First-principles data

tetragonal NbCdGa2 (P4/mmm) by PBEsol → density of states within about 0.2 eV of the Fermi level 0.661 states/eV per atom, mean Fermi velocity 4.173 10⁵ m/s